At the PBEsol ΔSCF on r2SCAN+rVV10 geometries level, a C atom (in a molecule with no bond to the surface; bonded to 3 H and C; one of 2 alike) of intact adsorbed Ru(EtCp)2 on amorphous HfO2 with 6.7 OH per nm² (coverage 0.84 per nm²) (remark: its lab check passed, but had no case like this; one small patch, and a learned potential made the glass) shows an E_B(C 1s) (adsorbate-free surface E_vac = 0, calibrated to one experimental line) of 289.10 eV.